First-principles data

We ran r²SCAN + transition-state theory with r²SCAN vibrations on NbSi2 in P6222, #180 (Si excess of 0.2 at.%) (remark: this method missed its lab check on diffusion in compounds; a lower path may exist) and found that its Arrhenius activation energy at 300 °C of the net-transport (not tracer) diffusivity of Si (in the basal plane) is 2.64 eV, its log10 of the net-transport (not tracer) diffusivity of Si in cm²/s at 100 °C (in the basal plane) is -37.5, its log10 of the net-transport (not tracer) diffusivity of Si in cm²/s at 300 °C (in the basal plane) is -25.0, its log10 of the net-transport (not tracer) diffusivity of Si in cm²/s at 400 °C (in the basal plane) is -21.6, its prefactor of the net-transport (not tracer) diffusivity of Si (in the basal plane) is 0.02 cm²/s and its activation volume of the net-transport (not tracer) diffusivity of Si (in the basal plane) is 0.02 atomic volumes. When ZrO2 in the monoclinic P21/c structure, Sn content 3.12% of cation sites, uncompensated oxygen-vacancy content 1.56% of oxygen sites (fully relaxed, single Zr31SnO63 SQS) is calculated with r²SCAN+rVV10 (remark: not checked against measurements), the mean static permittivity (at fixed strain) is 20.6, the mean optical permittivity is 5.02, the lowest principal static permittivity (at fixed strain) is 17.0, the middle principal static permittivity (at fixed strain) is 21.6 and the highest principal static permittivity (at fixed strain) is 23.1. When the P21/c monoclinic phase of Hf0.75Zr0.25O2 with La dopants at 6.25% of cation sites and charge-neutralizing O vacancies at 1.56% of sites (fully relaxed, single Hf23Zr7La2O63 SQS) is calculated with r²SCAN+rVV10, the mean Born effective charge of La is 4.30 e, the mean Born effective charge of Hf is 5.14 e, the mean Born effective charge of Zr is 5.19 e and the mean Born effective charge of O is -2.59 e. When the etch step (*Ge)2(*GeH)Si(OH) + H2O(g) + H2O(g) → (*Ge)(*GeH)Si(OH)2 + *GeH + H2O(g) (H2O breaking the Si-Ge back bond, with a second H2O as the proton's relay) on H/Si0.5Ge0.5(100)-(2×1) at a coverage of one H on each dimer atom (reacting Si: initial d(Si-O) = 1.66 Å, d(Si-Ge) = 2.39, 2.39, 2.46 Å, 2.39 Å bond broken, 1.22 nm² supercell) is calculated with HSE06-D3(BJ)//r²SCAN+rVV10 (remark: not checked against measurements; one random arrangement of the alloy), the co-adsorption energy of both molecules before reaction (negative if bound) is -0.92 eV, the reaction energy (from the separated reactants to the separated products) is -0.20 eV, the reaction energy (from the separated reactants to the separated products, at the best site found) is -0.25 eV, the reaction energy (from the separated reactants to the adsorbed products, before desorption) is -0.58 eV and the desorption energy of the gaseous product is 0.38 eV. We ran r²SCAN+rVV10 on a freestanding (001)-oriented tetragonal HfO2 (P42/nmc) thin film with a thickness of 6 cation layers (Miller indices referred to a 3.6 × 3.6 × 5.2 Å cell, NH substituted for O, 2 per 25 Å² surface cell on each side) (remark: not checked against measurements; it may have no barrier to the lower form; only metastable) and found that its surface stress along the cell's 5.04 Å edge (positive if tensile) is 0.56 N/m, its surface stress perpendicular to the cell's 5.04 Å edge (positive if tensile) is 0.56 N/m and its magnitude of the shear surface stress along the cell's 5.04 Å edge is 5.06 N/m. When an O atom (bonded to 2 In and 1 Ga; 2.71 Å from the defect) at interstitial H (charge +1; as a hydroxyl; nearest metals In at 2.6 Å, Ga at 2.8 Å, In at 2.8 Å, Ga at 3.0 Å and Ga at 3.0 Å) in amorphous In-Ga oxide (In:Ga = 1:1) is calculated with HSE06 on r²SCAN geometries (remark: such values missed their lab check; a learned potential made the glass), the quadrupole coupling C_Q of ¹⁷O is 4.41 MHz. When a Ge vacancy near the interface of SiO2 on relaxed Si0.75Ge0.25(001) (7.9 Å into the Si0.75Ge0.25 from interface 1, at a site bonded to 1 Ge + 3 Si) is calculated with HSE (remark: one site in one model; this method missed its lab check), the isotropic Si-29 hyperfine coupling of the atom with the most spin (charge state +1) is -302.7 MHz. When the gas-phase dissociative electron attachment e⁻ + MoCp2Cl2 → MoCpCl2⁻ + Cp is calculated with r²SCAN-D4//ωB97X-D3(BJ) (remark: not checked against measurements), the thermochemical threshold energy at 0 K is 0.72 eV. When the gas-phase reaction WCl5(NHMe2) → WCl5 + HNMe2 is calculated with CCSD(T)//PBE0-D3(BJ) (remark: spin-orbit coupling is treated only roughly), the bond dissociation enthalpy at 298 K is 132.9 kJ/mol. When the gas-phase ion-pair formation e⁻ + GeCl3(OiPr) → GeCl2(OiPr)⁺ + Cl⁻ + e⁻ is calculated with B2GP-PLYP-D3(BJ)//ωB97X-D3(BJ) (remark: not checked against measurements), the thermochemical threshold energy at 0 K is 8.12 eV. We ran r²SCAN on a Zn atom (bonded to 3 O and 1 H; to 4 O without the defect; 1.72 Å from the defect) at interstitial H (charge -1; as H on metal; nearest metals Zn at 1.6 Å, Zn at 1.7 Å, Ga at 3.0 Å, In at 3.1 Å and Zn at 3.1 Å) in amorphous InGaZnO4 of low density (5.24 g/cm³) (remark: not checked against measurements; a learned potential made the glass; usually not the lowest form at this charge; includes a lasting rearrangement of the glass; without the cell's charged background, about 0.2 eV higher per unit of positive charge; with the core hole its sign may differ) and found that its initial-state Zn 1s binding-energy shift (relative to its element's mean in the defect-free film) is 0.00 eV and its initial-state Zn 1s binding-energy shift (relative to the same atom without the defect) is 0.08 eV. We ran r²SCAN with HSE06 band edges + a polaron self-interaction correction on an Y-on-Ti substitution (Y_{Ti}) in tausonite (O3SrTi) (remark: this method missed its lab check on levels) and found that its zero phonon line (electron capture at charge 0) is 2.96 eV, its relaxation energy (electron capture at charge 0) is 1.20 eV, its mean phonon energy (electron capture at charge 0) is 61 meV, its lower bound on the Huang Rhys factor (electron capture at charge 0) is 19.7, its classical barrier to nonradiative capture (electron capture at charge 0) is 0.65 eV and its emission width at 300 K (electron capture at charge 0) is 0.70 eV. When the jump of one solute Re atom into a neighboring Al vacancy in Al in Fm-3m (2.83 Å jump with fractional vector 0, 0.5, 0.5) is calculated with GGA-PBEsol (remark: not checked against measurements; may depend on the cell's size), the energy barrier is 2.23 eV. When an interstitial O2 molecule in amorphous Ga-Zn oxide (Ga:Zn = 5:1) (at a site beside a void where it rests at charge 0 as a triplet O2 molecule, with O bonded to Zn at 2.46 Å, and O bonded to no metal) is calculated with HSE (remark: a learned potential made the glass; not checked against measurements, and a related check on crystals missed; one site in one model), the effective correlation energy U is 0.11 eV. When an O atom (neighbours Ga at 1.82 Å (which has 3 O), Ga at 1.88 Å (4 O), Zn at 2.04 Å (4 O); 3.07 Å from the defect) at an O vacancy (charge +1; the missing O was bonded to 2 Ga and 1 Zn; nearest metals Ga at 1.9 Å, Zn at 2.2 Å, Ga at 2.9 Å, Ga at 3.0 Å and Ga at 3.6 Å) in amorphous Ga-Zn-O with Ga:Zn = 1:1 is calculated with r²SCAN (remark: a learned potential made the glass; this form is never the stable one in HSE06), the net s spin on the atom (in its PAW sphere) is 0.005 electrons and the net p spin on the atom (in its PAW sphere) is 0.080 electrons. When tetragonal P42/nmc ZrO2 with Tm substituting 18.8% of the cation sites and charge-compensating vacancies on 4.69% of the O sites (fully relaxed, single Zr26Tm6O61 SQS) is calculated with HSE (remark: not checked against measurements; the tetragonal cell is distorted, and is tetragonal only on average; nearer to cubic than to tetragonal), the mean optical permittivity is 4.52. We ran rev-vdW-DF2//r²SCAN+rVV10 on the reaction Al(CH3)* + F* + CH4(g) → Al(CH3)2* + HF(g) at a top Al atom (originally bonded to 5 F) on amorphous AlF3 (1.39 nm² cell) (remark: not checked against measurements; a state may be metastable; one site of one small amorphous model) and found that its reaction energy of the ligand's uptake is 2.95 eV. We ran r²SCAN on an O atom (bonded to 1 In and 3 Zn; 3.21 Å from the defect) at interstitial H (charge -1; as a hydroxyl; nearest metals Ga at 2.3 Å, Zn at 2.4 Å, Zn at 2.7 Å, Zn at 2.8 Å and In at 3.0 Å) in amorphous In-Ga-Zn-O (In:Ga:Zn = 1:3:6) (remark: such values missed their lab check; a learned potential made the glass; metals trap two of the electrons, and in HSE06 such forms are almost never as stable as charge +1) and found that its quadrupole coupling C_Q of ¹⁷O is -2.49 MHz and its field-gradient asymmetry η is 0.73. We ran B2GP-PLYP-D3(BJ)//ωB97X-D3(BJ) on the gas-phase DEA reaction SiHFCl2 + e⁻ → SiHCl2 + F⁻ (remark: not checked against measurements) and found that its thermochemical threshold energy at 0 K is 3.23 eV. When the surface reaction HF* + O* → OH* + F* on the Co(0001) surface is calculated with rev-vdW-DF2 (remark: this method missed its lab check; a lower minimum lies just before the saddle; the top lies below the separated reactants or products), the activation barrier from the separately adsorbed reactants is -0.16 eV. We ran r²SCAN+rVV10 on tetragonal (P42/nmc) HfO2 with Ca on 3.12% of the cation sites and compensating vacancies on 1.56% of the O sites (clamped to the polar phase's (111) plane at +1% biaxial strain, in its own lowest orientation, one quasi-random Hf31CaO63 cell) (remark: this method missed its lab check; the tetragonal cell is distorted, and is tetragonal only on average) and found that its energy relative to the polar Pca21 film is 45.4 meV per formula unit. When the H-transfer step from adsorbed CH2CH2I to the W(110) surface, CH2CH2I* → CH2ICH* + H* is calculated with rev-vdW-DF2 (remark: this method missed its lab check; the path may rise further; only an estimate, as no saddle converged), the activation barrier from the adsorbed reactant is 0.15 eV. When the gas-phase dissociative ionization e⁻ + InCl(NMe2)2 → In(NMe2)2⁺ + Cl + 2 e⁻ is calculated with ωB97M-V//ωB97X-D3(BJ) (remark: not checked against measurements; a ground state's spin is unsure), the thermochemical threshold energy at 0 K is 10.46 eV. When Br⁻ formation from gaseous MnBr(CO) by electron-induced ion-pair dissociation, leaving Mn(CO)⁺ is calculated with r²SCAN-D4//ωB97X-D3(BJ) (remark: not checked against measurements), the thermochemical threshold energy at 0 K is 7.56 eV. We ran r²SCAN on 3C-SiC:In (F-43m, 1.56% of C sites, [In] = 7.6×10²⁰ cm⁻³) (neutral dopants in a periodic supercell, undoped r2SCAN lattice parameters, without SOC) (remark: not checked against measurements) and found that its calculated mean energy of the lowest minority-spin impurity band in the gap (above the valence band edge) is 1.41 eV, its calculated bottom of the lowest minority-spin impurity band in the gap (above the valence band edge) is 1.27 eV, its calculated top of the lowest minority-spin impurity band in the gap (above the valence band edge) is 1.70 eV, its filling of the lowest minority-spin impurity band in the gap is 98 %, its share on In of the lowest minority-spin impurity band in the gap is 31 % and its share on In's neighbors of the lowest minority-spin impurity band in the gap is 26 %. We ran PBE0-D3(BJ)/SMD//B3LYP-D4 with no outer waters on the aqueous conversion of [Sb(C4H3O6)(OH)]⁻ (distorted trigonal pyramidal, singlet, ligand bound by 1 alcohol O and 1 carboxyl O, protonated at alcohol O) to [Sb(C4H2O6)(H2O)]⁻ (seesaw, singlet, ligand bound by 2 alcohol O and 1 carboxyl O) (balanced by liquid water; ligand, in any protonation state: L-tartrate) (remark: not checked against measurements) and found that its standard Gibbs energy change at 25 °C is 6.9 kJ/mol. We ran HSE on a silicon vacancy (V_Si) in the vicinity of the Si(110)-SiO2 interface (site with 4 bonded Si neighbours, 4.7 Å into Si from interface 1) (remark: one site in one model) and found that its net spin moment (charge state 0) is 0.00 μB and its shortest distance across the vacancy, Si-Si (charge state 0) is 2.81 Å. We ran HSE06-D3//r²SCAN+rVV10 on AlMe2Cl adsorbed on Si(100)-(2×1), with one NH2 and one H on each dimer, and every NH2 on the same side of the row (coverage 0.85 × 10¹⁴ cm⁻², molecular state) (remark: not checked against measurements; counts from the monomer, though the vapour can be largely dimers) and found that its adsorption energy (negative if bound) is -1.71 eV. We ran r²SCAN+rVV10 on the reaction C4H12NSi* + H2 → C4H13NSi + H* at a full inhibitor layer of bis(dimethylamino)dimethylsilane (bound by SiMe2(NMe2)2 + H* → SiC4H12N* + C2H7N; 0.7 per nm²) on model SiOCH: methylated a-SiO2, 2.8 Si-CH3 nm⁻², 1.4 OH nm⁻² (A = 1.45 nm² per cell) (remark: one patch of a glass that a learned potential made; the slab may have a lower form) and found that its Bader charge of the reacting O atom at the transition state is -1.55 e and its Bader charge of the reacting Si atom at the transition state is 2.99 e. We ran r²SCAN on r²SCAN+rVV10 geometries on an O atom (in C6O6W; bonded to C, and to Si of the surface) of reacted W(CO)6 (turned into C6H2NO6W (with NH2 from the slab, on Si)) on β-Si3N4(0001) (6.0 NH2/nm², 6.0 NH/nm²) (surface coverage 0.67 nm⁻²) (remark: other products may be lower) and found that its Bader charge of O (ground state) is -1.42 e, its Bader charge of O (with the core hole, counting its charge) is -0.84 e and its adsorbate's gain of Bader electrons with the core hole (which overstates the charge transfer) is 0.25. When a surface Ru atom (bonded to 9 Ru, and to C of the adsorbate; level with the adsorbate-free surface's top heavy atom) beside intact adsorbed 3-hexyne on clean Ru(0001) (surface coverage 0.99 nm⁻²) is calculated with r²SCAN on r²SCAN+rVV10 geometries, the Bader charge of Ru (ground state) is 0.10 e and the Bader charge of Ru (with the core hole, counting its charge) is -0.20 e. When a shorted capacitor of polar (Pca21) Hf0.5Zr0.5O2 (111) between Ru(0001) electrodes (6 cation planes thick, ordered alloy, hcp Ru strained to fit the film, abrupt single-domain model, polarization counted from cubic fluorite, with Si in place of all the outermost cations at its top interface, polarized away from the top interface, at the interface that the polarization points toward) is calculated with r²SCAN+rVV10 (remark: not checked against measurements; the film became distorted at an interface), the areal density of contacts from the film's O to the electrode's Ru is 6.6 per nm², the shortest length of contacts from the film's O to the electrode's Ru is 2.04 Å, the mean length of contacts from the film's O to the electrode's Ru is 2.09 Å, the areal density of contacts from the film's Zr to the electrode's Ru is 17.7 per nm², the shortest length of contacts from the film's Zr to the electrode's Ru is 2.94 Å and the mean length of contacts from the film's Zr to the electrode's Ru is 3.39 Å.